Simulation summary

Compound & Symmetry & System & experiment & Theory & Remark & Result \\
\hline
CaNb3O8 & Cm & (010) surface & - & r2SCAN meta-GGA & - & surface energy per unit area 0.75 J m-2 \\
Au2ZrAl & Fm-3m & - & - & r²SCAN, harmonic & - & softest optical mode frequency at the Γ point (r2SCAN, negative for an unstable mode) 82 1/cm; r2SCAN frequency of the highest-lying Γ phonon before the LO-TO correction 196 1/cm; lowest cell-doubling phonon frequency (r2SCAN, negative if imaginary) -17 1/cm; largest imaginary phonon frequency (r2SCAN, given as negative, 0 if none) -17 1/cm; maximum phonon frequency (r2SCAN) 235 1/cm \\
Hf5Co & Cmcm & (112)-oriented surface, no spin & - & r2SCAN meta-GGA & - & surface energy per unit area 1.96 J m-2 \\
NaScTe2 & R-3m & - & - & r2SCAN meta-GGA & - & ΔE (chalcopyrite − this phase) 212 meV atom⁻¹ \\
tetragonal TmAgTe2 & - & - & density = 7.78 g/cm³ (tetragonal, AgGdTe2 type, X-ray) & r²SCAN0 & - & mass density 7.64 g/cm^3; energy relative to competing phases -9 meV atom⁻¹ \\
Ca3BiO6 & R-3 & - & - & r2SCAN meta-GGA & - & calculated energy gap 0.00 eV \\
Rb3AuPb4 & Pmmn & - & - & HSE06 hybrid DFT & - & calculated Eg^dir 0.88 eV; calculated E_gap with SO coupling 0.72 eV \\
YSc(BO3)2 & R-3 & (10-17)-oriented surface & - & r2SCAN meta-GGA & perhaps lowered by a distortion & surface energy per unit area 1.11 J m-2 \\
Ag3BiTe3 & R-3 & - & - & r²SCAN+rVV10 & - & compression modulus 39 GPa \\
Ba3GdRu2O9 & P63/mmc & - & - & PBEsol+DMFT at 600 K, paramagnetic & - & largest instantaneous local magnetic moment along one axis from DMFT 2.24 μB; largest long-lived local moment along one axis in paramagnetic DMFT 1.80 μB; paramagnetic DFT+DMFT gap 0.0 eV \\
SrBrCl & Pnma & - & - & r²SCAN+rVV10 & - & compression modulus 24 GPa \\
ScNbN2 & P63/mmc & - & - & r²SCAN+rVV10 & - & magnetic moment 0.00 μB/atom \\